{"compound": "LiB2C2", "space_group": "Pbcn", "method": "r²SCAN", "C-p PDOS at E_F [per eV per atom of any kind]": 0.181}